Calculated properties

crystal & symmetry & functional & density of states within about 0.4 eV of the Fermi level [states/eV per atom] \\
\hline
CaZnGe & P63/mmc & LDA & 0.250 \\